| Compound | Space group | Theory | Shear elastic modulus [GPa] | E [GPa] |
|---|---|---|---|---|
| cubic MnCu7 | Fm-3m | DFT (r2SCAN) | 57 | 151 |
| hexagonal Ta4C3 | P63/mmc | DFT (PBEsol) | 180 | 449 |